r2SCAN run on Ga3 Ge1 Ni3 (space group R-3m, no. 166) finished: density = 8.18 g/cm³, ΔE vs. competing phases = 96 meV atom⁻¹, E_coh = 4.05 eV/atom, total density of states (TDOS) at E_F = 0.41 per eV per atom
r²SCAN+rVV10 run on CsTbTeI2 (space group Pnma) finished: density = 5.39 g/cm³, ΔE vs. competing phases = 10 meV atom⁻¹
r²SCAN+rVV10 run on I2 Nb1 Se2 (space group C2/m, no. 12) finished: density = 5.54 g/cm³, ΔE vs. competing phases = -27 meV atom⁻¹, E_coh = 3.69 eV/atom
r²SCAN+U run on Al7 Cr7 O48 Sb8 Sn1 Tl1 (space group P1, no. 1) finished: density = 5.87 g/cm³, ΔE vs. competing phases = 43 meV atom⁻¹
r2SCAN run on W16Mo15Os (space group Immm) finished: density = 15.08 g/cm³, ΔE vs. competing phases = 31 meV atom⁻¹, E_coh = 6.86 eV/atom, total density of states (TDOS) at E_F = 0.64 per eV per atom
r2SCAN run on Pd2 S1 (space group P-3m1, no. 164) finished: density = 8.62 g/cm³, ΔE vs. competing phases = 152 meV atom⁻¹, E_coh = 3.90 eV/atom, total density of states (TDOS) at E_F = 0.65 per eV per atom
r2SCAN run on B1 Ca2 H1 N2 (space group Pnma, no. 62) finished: density = 2.39 g/cm³, E_coh = 4.89 eV/atom [lab value: density 2.365 g/cm³ (orthorhombic, calculated from X-ray cell)]
r²SCAN+rVV10 run on Ag1 Ba1 Li1 S4 Sn1 (space group I-4, no. 82) finished: density = 4.31 g/cm³, ΔE vs. competing phases = 3 meV atom⁻¹, E_coh = 4.04 eV/atom
r2SCAN run on BiIn3O6 (space group Ia-3) finished: density = 7.67 g/cm³, ΔE vs. competing phases = 64 meV atom⁻¹, E_coh = 4.30 eV/atom
r2SCAN run on Cs1 Ge6 Ni10 (space group P4/mmm, no. 123) finished: density = 6.24 g/cm³, ΔE vs. competing phases = 157 meV atom⁻¹, E_coh = 4.26 eV/atom, total density of states (TDOS) at E_F = 0.58 per eV per atom
r²SCAN+rVV10 run on Au1 Rh2 S4 (space group P-3m1, no. 164) finished: density = 6.84 g/cm³, E_coh = 4.40 eV/atom, total density of states (TDOS) at E_F = 0.567 per eV per atom
r2SCAN run on beta-MoSi2 (space group P6222) finished: density = 6.33 g/cm³, ΔE vs. competing phases = 30 meV atom⁻¹, E_coh = 5.43 eV/atom [lab value: density 6.32 g/cm³ (β, CrSi2 type)]